With r2SCAN meta-GGA, we obtain for Co3GeSe5 (space group P2/m, #10) a saturation magnetic polarisation J_s of 0.085 T and a spin polarization at E_F of 83 %.

With r²SCAN+rVV10, we obtain for Ba3Se2Br2 (space group C2/m, #12) a nearest-neighbour Ba–Se distance of 3.21 angstrom and a nearest-neighbour Ba–Br distance of 3.29 angstrom.

Calculations on LaWN3 (space group Ama2, #40) with r²SCAN with spin–orbit coupling yield a spin splitting ΔE_VB of 18 meV and a conduction-electron spin splitting of 0.00 meV.

Calculations on RbGeP (space group Cm, #8) with r²SCAN+rVV10 yield a VB1–VB2 splitting of 0.48 eV.

With r²SCAN+rVV10, we obtain for Pb5Sn3Br16 (space group Cm, #8) an average Pb Bader charge of 1.20 e, an average Sn Bader charge of 1.19 e and an average Br Bader charge of -0.60 e.

With r2SCAN meta-GGA, we obtain for Ba3Pt8Ag (space group R3m, #160) an average imaginary part of the interband relative permittivity (800–2500 nm) of 24.

Calculations on Ca2MgP2 (space group Cmc2_1, #36) with r2SCAN meta-GGA yield a bulk-to-shear modulus ratio of 1.51, a longitudinal wave velocity of 6.53 km/s, a v_t of 3.87 km/s, a mean acoustic wave velocity of 4.29 km/s, a characteristic Debye temperature Θ of 445 K and a κ_L,min of 0.97 W m⁻¹ K⁻¹.

Calculations on RbKVSeS2 (space group C2/m, #12) with r²SCAN+rVV10 yield an average volume of rubidium atoms by Bader partitioning of 28.9 Å3, an average volume of potassium atoms by Bader partitioning of 21.5 Å3, an average volume of vanadium atoms by Bader partitioning of 10.6 Å3, an average volume of selenium atoms by Bader partitioning of 43.6 Å3 and an average volume of sulfur atoms by Bader partitioning of 35.6 Å3.

With r²SCAN+rVV10, we obtain for MgP4O6Cl10 (space group P-1, #2) an effective mass of electrons (15° from the normal to the a–c plane) of 9.9 m_e, an electron m* at 5° relative to the c axis of 12 m_e and a conduction-band effective mass at 15° from the a axis of 47 m_e.

Calculations on the 121Sb Mössbauer resonance in NiPt6Sb (space group Fmmm, #69) with r2SCAN meta-GGA yield a δ_IS (Sb, rel. to InSb) of 2.15 mm/s, an e²qQ for Sb of -2.67 mm/s, a principal EFG component V_zz at the Sb site of 6.10 ×10²¹ V/m² and an antimony electric field gradient (EFG) asymmetry parameter of 0.34.

With r²SCAN shifted to the HSE06 gap, we obtain for Na2(SH)Br (space group P2_1/m, #11) a static refractive index n(0) of 1.73, a clamped-ion dielectric permittivity ε(∞) of 3.00, a refractive index at 589 nm of 1.77, a Δn(λ → ∞) of 0.014, a birefringence (λ = 589 nm) of 0.011 and an Abbe's number of 30.

Calculations on C17H16O2S (space group P-1, #2) with r²SCAN+rVV10 yield a S 3p electron count per atom (filled states) of 1.7 and a band center ε_3p − E_VBM of occupied S states of -7.30 eV.

With r²SCAN+rVV10, we obtain for SrNiBi2 (space group P4/nmm, #129) an optical reflectivity R at 450 nm of 43 %, an optical reflectivity R at 550 nm of 50 %, an optical reflectivity R at 633 nm of 60 % and an optical reflectivity R at 650 nm of 61 %.

With r²SCAN+U, we obtain for Mg2VWO6 (space group P2_1/c, #14) a V 3d electron count per atom (filled states) of 3.1, a band center ε_3d − E_VBM of occupied V states of -2.46 eV, a W 5d electron count per atom (filled states) of 3.3, a band center ε_5d − E_VBM of occupied W states of -5.48 eV, an O 2p electron count per atom (filled states) of 5.1 and a band center ε_2p − E_VBM of occupied O states of -4.58 eV.

With r²SCAN+rVV10, we obtain for UHfS4 (space group Imma) a magnetization M of 0.33 μ_B/atom.

Calculations on TiRhPdSn (space group I-4m2, #119) with r2SCAN meta-GGA yield a modulus of elasticity in shear of 54.4 GPa, an elastic modulus of 148 GPa, a Poisson's ratio (μ) of 0.36, a ρ of 9.77 g/cm3, a bulk modulus of 177 GPa and a universal anisotropy index (5G_V/G_R + K_V/K_R − 6) of 0.49.

Calculations on La2Ir3AgGe4 (space group P-4m2, #115) with r2SCAN meta-GGA yield an electronic density of states N(E_F) with SO coupling of 0.49 per eV per atom.

Calculations on PbNi3(P2O7)2 (space group P2_1/c, #14) with r²SCAN+U yield a principal EFG component V_zz at the Pb site of -8.56 ×10²¹ V/m² and a lead electric field gradient (EFG) asymmetry parameter of 0.58.

With r2SCAN meta-GGA, we obtain for RhPtZnIn (space group F-43m, #216) a formation energy from the elements of -0.51 eV/atom.

Calculations on MnCr2TeO8 (space group Cmmm, #65) with r²SCAN+U yield a formation energy from the elements of -1.85 eV/atom.

With r²SCAN+rVV10, we obtain for Rb2AcUS4 (space group P2/m, #10) a nearest-neighbour U–S distance of 2.86 angstrom, a nearest-neighbour Ac–S distance of 2.98 angstrom and a nearest-neighbour Rb–S distance of 3.32 angstrom.

Calculations on LiTiMoO4 (space group Cmcm, #63) with r²SCAN+U yield a valence-band separation E_v1 − E_v2 within the VBM spin channel of 0.00 eV.

With r2SCAN meta-GGA, we obtain for IrAsTe (space group P2_1/c, #14) an electron effective mass along the b axis of 0.35 m_e, an electron eff. mass (18° off the (100) normal) of 0.53 m_e and an electron m* at 18° relative to the c axis of 0.62 m_e.

Calculations on Ni4Al (space group I4/m) with r2SCAN meta-GGA yield a Curie temperature of 198 K, a mean-field critical temperature of 256 K, a Curie–Weiss θ of 256 K and an energy span of the magnon dispersion of 567 meV.